DFT results

Calculations on a neutral Au vacancy defect (site 1 of 7) in Au₁₂CuIn₃ in Amm2 (32-atom supercell) with r2SCAN meta-GGA yield an electronic density of states near the Fermi level (within about 0.4 eV) of 0.306 states/eV per atom.
Calculations on a neutral Sc vacancy (14-fold site) in Y2Sc2O in P4/mmm (30-atom cell) with r2SCAN meta-GGA yield an electronic density of states near the Fermi level (within about 0.4 eV) of 1.137 states/eV per atom.
With HSE06 hybrid DFT, we obtain for substitutional Y on the In site in thortveitite-type indium digermanate in C2/m (site fraction 1/6) (remark: doubtful: it includes the strain energy of another functional's geometry) a substitutional energy of -5.74 eV.
Calculations on SrCaRh₂Ge₂ in P4mm with DFT (PBEsol) yield a ΔHf of -0.75 eV per atom.